{"compound": "triclinic ordered GeSe0.75S0.25", "space_group": "P-1, no. 2", "system": "light: sun, lifetime: 1, gap: HSE06, bands: semilocal, electron mobility: 140, shift: 0.24", "method": "AMSET (on r2SCAN's bands)", "remark": "with an input set by hand", "mobility of holes in the cell [cm²/(V s)]": 31.0}
{"compound": "rhombohedral ordered Cd0.5Zn0.5Te0.5S0.5", "space_group": "R3m, no. 160", "method": "r2SCAN+rVV10", "volume [Å³/atom]": 26.5}
{"compound": "orthorhombic HfZr2Ni", "space_group": "Cmcm, no. 63", "method": "DFT-r2SCAN", "bulk modulus [GPa]": 112}
{"compound": "monoclinic ordered BeSiAs0.5P1.5", "space_group": "C2, no. 5", "method": "derived from r2SCAN and from AFQMC on cohesion (with the RPA's size correction)", "cohesive energy by AFQMC per volume [eV/Å³]": 0.2432}
{"compound": "trigonal K3BrCl2", "space_group": "P-3m1, no. 164", "method": "DFT-HSE06", "theoretical least direct gap [eV]": 5.80}
{"compound": "tetragonal LiIn2AsS2", "space_group": "I-4m2, no. 119", "method": "HSE06, with r2SCAN's spin-orbit correction", "theoretical band gap in the cell [eV]": 1.52}
{"compound": "dittmarite-type KMgPO4·H2O", "method": "DFT-HSE06", "theoretical least direct gap [eV]": 7.11}
{"compound": "rhombohedral NaScSe2", "space_group": "R-3m, no. 166", "method": "DFT-r2SCAN", "shear modulus [GPa]": 32, "Young's modulus [GPa]": 78}